Simulation summary

The (10-11) surface of U2PN2 (P-3m1) (5.8 Å film) was studied in PBEsol, where its surface energy equals 2.08 J/m2.
Within PBEsol, ZrPdSn(0 1 0) (Pnma, orthorhombic) (9.0 Å film) is found to have a work function of 4.41 eV.
Pu4SbP3 (Pm-3m) was studied in MGGAC, where its density of states within about 0.4 eV of the Fermi level equals 1.161 states/eV per atom, its spin polarisation near the Fermi level equals 86.42 % and its largest spin moment on one atom equals 4.963 μB.
Within OFR2, Ba2MgGa2As4 (C2/m, monoclinic) (remark: doubtful: it includes the strain energy of another functional's geometry) is found to have a formation energy of -0.81 eV/atom.
A neutral Na vacancy in Cs2NaTlF6 (Fm-3m) (40-atom cell, from the pure elements) was studied in r2SCAN+D3(BJ)-ATM, where its formation energy equals 7.06 eV.
Within HSE06, a neutral P-site vacancy (V_P) (next to 2 Nb and 4 Ta) in Ta3Nb3AsP5 (Cm, monoclinic) (36-atom cell) is found to have a theoretical gap between filled and empty levels of 0.000 eV.
Within HSE06, ordered HgSe0.5Te0.5 (P3m1, trigonal) is found to have a theoretical band gap of 0.00 eV.
A neutral Rh-site vacancy (V_Rh) in IrRh (R-3m, rhombohedral) (32-atom cell) was studied in HISS, where its density of states within about 0.4 eV of the Fermi level equals 0.700 states/eV per atom.